Simulation summary

reaction Rh(C2H4)2(Cp)* + H* → Rh(C2H4)2* + CpH* on Rh(111) precovered with 12.7 H per nm², in-plane cell area 1.57 nm² | harmonic transition-state theory on r2SCAN+rVV10//rev-vdW-DF2 (remark: the same calculation in rev-vdW-DF2 missed its lab check on clean surfaces' barriers; the barrier may be too high, as the path starts above the reactants' lowest state; the energy of spin polarization is rev-vdW-DF2's; only an estimate, as no saddle converged; the slab's lower magnetic state isn't used; may be too fast, as any rise to the separated fragments isn't counted) | log10 k_fwd (s⁻¹ per site, unit coverages) at 200 °C: -10.4 | log10 k_fwd (s⁻¹ per site, unit coverages) at 300 °C: -6.3 | log10 k_fwd (s⁻¹ per site, unit coverages) at 400 °C: -3.4